DFT results

ordered Ge₂.₅Sn₀.₅N₄ (space group #6) by DFT (PBE) → computed band-gap energy 1.29 eV
3C-silicon carbide (space group #216) by GFN1-xTB (tight binding) → computed band-gap energy 1.93 eV; vs measured: band gap 2.2 eV (β (cubic, diamond-type))